Bi2O3 (P-4b2): theory against experiment

Density: calculated: DFT-r2SCAN 8.345 g/cm³ | experiment: 9.14 g/cm³ (β, tetragonal)